Crystal	Space group	System	Theory	Remark	Work function Φ [eV]
SnCu2LaSb (110) surface	P4/nmm	4.4 Å slab	r2SCAN+SOC	doubtful: the cells may differ in a second way, such as a distortion that only some of them made, so their differences needn't come from the stated change	4.05
CaRhNiSi2	I-4m2	(100) surface, 4.0 Å film	PBEsol	-	4.11
Zr2Hf3S9Te	-	substitutional Bi on the S site (site 3 of 9) in a sheet, substituted fraction x = 1/18	HLE17	doubtful	6.43
Ti6C2N (100) surface	P42/mnm	5.0 Å slab	LDA	-	2.84
IrPtSn4	P4/mmm	(101) surface, 7.4 Å film	SCAN+rVV10	-	4.31
TiRh2	Cmmm	(010) surface, 11.8 Å film	HISS+SOC	-	5.02
Cu2NiTi	-	(010)-oriented film, approximately 8 Å thick, indexed in the ordered unit cell, with Co on the outermost Cu sites	r2SCAN	doubtful	4.24
In3Rh2 (0001) surface	P-3m1	10.9 Å slab	HSE06	doubtful	4.26
Sr4Ag	Fdd2	(010) surface, 11.3 Å film	r2SCAN	-	2.51
Ga2Rh2Ge (10-10) surface	P-3m1	7.2 Å slab	N12	-	4.24
ZnRhScMg (110) surface	F-43m	4.5 Å slab	r2SCAN	-	3.37
VTiC (100) surface	I-4m2	6.2 Å slab	HSE06	-	3.75
Ti4C2AsP (11-20) surface	P-6m2	6.3 Å slab	r2SCAN	-	4.03
Nb2Ta8Zr (001) surface	C2/m	21.4 Å slab	r2SCAN+D3(BJ)+SOC	-	3.79
Ta5Au	Cmmm	(100) surface, 6.9 Å film	r2SCAN+SOC	-	4.23
MoW4Ta2 (010) surface	Cm	4.5 Å slab	PBEsol	-	4.63
Ta2Nb7	C2/m	(010) surface, 4.6 Å film	r2SCAN	-	4.51
RhPdZnGa	-	(110) film, about 8 Å thick, with Sn for the outermost Ga	N12-SX	doubtful	4.51
Hf4ZrSe8Te2	Cm	sheet, 2 layers	rVV10	-	5.11
WMo2ReSe8	Pm	sheet, 2 layers	optB86b-vdW	-	3.99
Zr2YCa3N6	-	(010)-oriented film, approximately 10 Å in thickness, {11-20}-oriented in the parent hexagonal frame, cadmium in place of the outermost calcium	PBEsol	-	5.04
Zn6Ca5Sr (100) surface	Cmmm	7.8 Å slab	r2SCAN	-	3.09
NiPtCo2Fe2 (10-10) surface	P-3m1	14.0 Å slab	HSEsol	-	4.07
Cu8Ag (0001) surface	R-3	6.3 Å slab	r2SCAN+SOC	-	4.79
PdCo2 (10-10) surface	P-62m	11.7 Å slab	PBEsol	-	4.63
InZr2 (001) surface	C2/m	6.9 Å slab	PBEsol	-	3.75
LaTiAlGe2	I-4m2	(100) surface, 10.2 Å film	LDA	-	4.20
Ba	-	(0001)-oriented film, approx. thickness 14 Å, Eu instead of the outermost Ba	r2SCAN	-	2.57
CuNi2Co2	-	(10-10)-oriented film, ~8 Å thick, indexed on the ordered crystal's axes	HSE06	doubtful	3.92
Pt2HfScSr (100) surface	I-4m2	9.1 Å slab	PBEsol	-	3.48
WGe2	I4/mmm	(101) surface, 12.3 Å film	TASK	-	4.80
AgVZr (100) surface	P4/nmm	10.7 Å slab	r2SCAN	-	3.57